Within DFT-r2SCAN, the (01-12) surface of CaHf(BO3)2 (space group R-3) is found to have a surface energy of 0.81 J/m2. Within r2SCAN+rVV10, the (101) surface of Na2CdS2 (space group Ibam) is found to have a surface energy of 0.48 J/m2. A (013)-oriented surface of La4Si2Sn5 (space group No. 25) was studied in DFT-r2SCAN, where its surface energy equals 0.66 J/m2. A (110)-oriented surface of FeMn2Si (space group No. 216) was studied in DFT-PBEsol, where its work function equals 4.78 eV. Within r2SCAN+rVV10, Li2Mg3Si2 (space group No. 160) is found to have a density of 1.87 g/cm³, an energy above competing phases of 7 meV/atom and a cohesive energy of 2.86 eV/atom. Within DFT-r2SCAN, a (01-12)-oriented surface of Bi15IrLu16O48 (space group No. 146) is found to have a surface energy of 0.74 J/m2. Within r2SCAN+U, Fe8O9 (space group No. 2) is found to have a free energy of adsorbed OH of 0.49 eV, an overpotential of oxygen evolution of 0.85 V, a free energy of the step from OH to O of 2.08 eV and a distance from 1.6 eV of the free energy of the step from OH to O of 0.48 eV. Within derived from HSE06, and from the study of self-trapping (r2SCAN, with the carrier's self-interaction removed), with any spin-orbit correction, Ba2O6SeSr (space group No. 225) is found to have a theoretical band gap, with any spin-orbit shift, less the depth of the self-trapped electron's level of 2.21 eV. Within DFT-r2SCAN, the (100) surface of SrNi10P6 (space group Pnma) (slab: large) is found to have an adsorption energy of H by r2SCAN of -0.308 eV. CuGe4Zr2 (space group No. 38) was studied in r2SCAN+rVV10, where its volume equals 17.3 Å³/atom. The (10-11) surface of CuInSn3S8 (space group R3m) was studied in r2SCAN+rVV10, where its surface energy equals 0.58 J/m2. Within DFT-r2SCAN, Ni13In9 (space group C2/m) is found to have a bulk modulus of 141 GPa. Within DFT-r2SCAN, L12 Al3Ho is found to have a bulk modulus of 86 GPa. Within DFT-r2SCAN, Sc5AsS4 (space group Immm) is found to have a volume of 18.2 Å³/atom. The neutral N vacancy in Li2N2Sn (space group No. 164) (N-rich) was studied in r2SCAN+rVV10, where its defect formation energy equals 3.58 eV. Within DFT-r2SCAN, ScMgB (space group P-3m1) is found to have an energy of formation of -0.45 eV/atom.